VRu$_{2}$IrO$_{8}$ (Imm2, No. 44), pressurized to 10 GPa
functional: r²SCAN
cell length a: 6.288 Å
lattice parameter b: 6.335 Å
c-axis lattice parameter: 6.006 Å
density: 7.958 g/cm^3
average nearest-neighbor distance: 1.891 Å

Cd$_{2}$Mn$_{3}$O$_{5}$ (I4/mmm, No. 139)
functional: GGA-PBEsol
cell length a: 3.234 Å
c-axis lattice parameter: 22.52 Å
density: 6.620 g/cm^3
average nearest-neighbor distance: 2.198 Å

InGaN2 (P3m1)
functional: GGA-PBEsol
cell length a: 3.351 Å
c-axis lattice parameter: 5.493 Å
density: 6.608 g/cm^3
average nearest-neighbor distance: 1.993 Å

Cu2SSe (P-6m2), at 9 GPa
functional: GGA-PBE
cell length a: 3.822 Å
c-axis lattice parameter: 16.37 Å
density: 5.727 g/cm^3
average nearest-neighbor distance: 2.246 Å
distance from copper to the closest atom in its first coordination shell: 2.207 Å
longest Cu bond length in the first coordination shell: 2.387 Å

SnPd$_{4}$Te$_{5}$Se$_{5}$ (P3m1, No. 156), -1.5% [1$\bar{1}$00] uniaxial strain
functional: r2SCAN+rVV10
cell length a: 3.906 Å
c-axis lattice parameter: 26.08 Å
density: 7.526 g/cm^3
average nearest-neighbor distance: 2.663 Å
distance from selenium to the closest atom in its first coordination shell: 2.548 Å
longest Se bond length in the first coordination shell: 2.591 Å

MgHg$_{3}$ZnTe$_{5}$ (Imm2, No. 44)
functional: GGA-PBEsol
cell length a: 4.543 Å
lattice parameter b: 4.544 Å
c-axis lattice parameter: 31.92 Å
density: 6.701 g/cm^3
average nearest-neighbor distance: 2.758 Å
distance from zinc to the closest atom in its first coordination shell: 2.667 Å

Hf2NbCr2N5 (R3m), -2% biaxial strain in the (0001) plane
functional: LDA
cell length a: 3.005 Å
c-axis lattice parameter: 36.70 Å
density: 10.83 g/cm^3
average nearest-neighbor distance: 2.099 Å
distance from hafnium to the closest atom in its first coordination shell: 2.169 Å
longest Hf bond length in the first coordination shell: 2.205 Å

ordered Nb$_{0.75}$Ta$_{0.25}$O$_{2}$ (C222, No. 21), +1% equibiaxial strain in (100)
functional: r²SCAN
cell length a: 5.651 Å
lattice parameter b: 8.920 Å
c-axis lattice parameter: 5.767 Å
density: 6.714 g/cm^3
average nearest-neighbor distance: 1.989 Å
distance from niobium to the closest atom in its first coordination shell: 1.952 Å

Pt$_{2}$Au$_{2}$CdGe (P$\bar{6}$m2, No. 187)
functional: GGA-PBE
cell length a: 4.625 Å
c-axis lattice parameter: 5.631 Å
density: 15.43 g/cm^3
average nearest-neighbor distance: 2.717 Å
distance from cadmium to the closest atom in its first coordination shell: 2.670 Å
longest Cd bond length in the first coordination shell: 3.018 Å

WZrS$_{4}$ (P$\bar{6}$m2, No. 187), +1.5% equibiaxial strain in (0001)
functional: PBE+D3(BJ)
cell length a: 3.384 Å
c-axis lattice parameter: 12.02 Å
density: 5.622 g/cm^3
average nearest-neighbor distance: 2.499 Å
distance from zirconium to the closest atom in its first coordination shell: 2.536 Å
longest Zr bond length in the first coordination shell: 2.536 Å

Ta$_{5}$Ge$_{3}$ (I4/mcm, No. 140), +0.75% equibiaxial strain in (001)
functional: GGA-PBE
cell length a: 6.716 Å
c-axis lattice parameter: 12.03 Å
density: 13.74 g/cm^3
average nearest-neighbor distance: 2.660 Å
distance from germanium to the closest atom in its first coordination shell: 2.599 Å
longest Ge bond length in the first coordination shell: 3.008 Å
measured: unstrained Ta5Ge3 (α, tetragonal, I4/mcm): a = 6.6, c = 12.01 Å

FePtPdNi (Pmmm, No. 47)
functional: GGA-PBE
cell length a: 3.667 Å
lattice parameter b: 3.845 Å
c-axis lattice parameter: 3.871 Å
density: 12.65 g/cm^3
average nearest-neighbor distance: 2.657 Å
distance from platinum to the closest atom in its first coordination shell: 2.657 Å

Pb$_{6}$HgZnSe$_{8}$ (P2/m, No. 10), +2.4% equibiaxial strain in (001)
functional: GGA-PBE
cell length a: 7.794 Å
lattice parameter b: 4.535 Å
c-axis lattice parameter: 14.20 Å
density: 7.291 g/cm^3
average nearest-neighbor distance: 2.766 Å
distance from mercury to the closest atom in its first coordination shell: 2.518 Å

ScTeCl, ultrathin sheet, uniaxial strain of +1.2% in the sheet plane, transverse to the shortest primitive vector
functional: LDA
cell length a: 4.290 Å
lattice parameter b: 6.003 Å
average nearest-neighbor distance: 2.414 Å
out-of-plane distance between the outermost atoms: 5.666 Å
distance from tellurium to the closest atom in its first coordination shell: 2.775 Å
longest Te bond length in the first coordination shell: 2.785 Å

GeBi$_{3}$SbSe$_{7}$ (P3m1, No. 156)
functional: rVV10
cell length a: 4.182 Å
c-axis lattice parameter: 22.59 Å
density: 6.669 g/cm^3
average nearest-neighbor distance: 2.907 Å

TaTi3Se8 (P-3m1)
functional: PBE+D3(BJ)
cell length a: 3.472 Å
c-axis lattice parameter: 23.70 Å
density: 6.418 g/cm^3
average nearest-neighbor distance: 2.554 Å
distance from tantalum to the closest atom in its first coordination shell: 2.600 Å
longest Ta bond length in the first coordination shell: 2.600 Å

ordered W$_{0.5}$Mo$_{0.5}$Si$_{2}$ (Cmmm, No. 65)
functional: LDA
cell length a: 4.497 Å
lattice parameter b: 7.775 Å
c-axis lattice parameter: 4.497 Å
density: 8.283 g/cm^3
average nearest-neighbor distance: 2.574 Å
distance from tungsten to the closest atom in its first coordination shell: 2.589 Å

NbMo (Cmmm, No. 65), -3% equibiaxial strain in (001)
functional: LDA
cell length a: 3.081 Å
lattice parameter b: 4.378 Å
c-axis lattice parameter: 4.611 Å
density: 10.09 g/cm^3
average nearest-neighbor distance: 2.677 Å
distance from niobium to the closest atom in its first coordination shell: 2.677 Å

Ga$_{2}$BAl$_{3}$N$_{6}$ (P31m, No. 157), -1% equibiaxial strain in (0001)
functional: GGA-PBEsol
cell length a: 5.224 Å
c-axis lattice parameter: 4.923 Å
density: 4.499 g/cm^3
average nearest-neighbor distance: 1.762 Å
distance from gallium to the closest atom in its first coordination shell: 1.939 Å
longest Ga bond length in the first coordination shell: 1.963 Å

BaSrF$_{2}$Cl$_{2}$ (R$\bar{3}$m, No. 166)
functional: GGA-PBE
cell length a: 4.374 Å
c-axis lattice parameter: 28.89 Å
density: 3.474 g/cm^3
average nearest-neighbor distance: 2.819 Å

MnFeCo$_{6}$ (P4/mmm, No. 123)
functional: LDA
cell length a: 3.391 Å
c-axis lattice parameter: 6.788 Å
density: 9.881 g/cm^3
average nearest-neighbor distance: 2.388 Å
distance from iron to the closest atom in its first coordination shell: 2.398 Å
longest Fe bond length in the first coordination shell: 2.413 Å

Co$_{2}$CrCGe (Cmcm, No. 63)
functional: GGA-PBE
cell length a: 2.853 Å
lattice parameter b: 9.693 Å
c-axis lattice parameter: 7.852 Å

TiTaAl$_{4}$ (Amm2, No. 38)
functional: GGA-PBE
cell length a: 4.002 Å
lattice parameter b: 3.930 Å
c-axis lattice parameter: 12.25 Å
density: 5.804 g/cm^3
average nearest-neighbor distance: 2.729 Å
distance from tantalum to the closest atom in its first coordination shell: 2.745 Å

Ta3Nb2C5 (R-3m)
functional: GGA-PBEsol
cell length a: 3.144 Å
c-axis lattice parameter: 38.50 Å
density: 11.93 g/cm^3
average nearest-neighbor distance: 2.219 Å
distance from niobium to the closest atom in its first coordination shell: 2.221 Å
longest Nb bond length in the first coordination shell: 2.233 Å